Simulation summary

PBEsol ΔSCF on r²SCAN geometries predicts that Ba on Hf's site next to Ti on Hf's site in monoclinic HfO2 (P21/c) (charge -2, atom: Ti with 6 O at 1.76 to 2.16 Å, part of the defect) (remark: such values missed their lab check, which had only other elements) has a Ti 2p core-level shift with respect to Ti_Hf in the 0 charge state of -0.78 eV.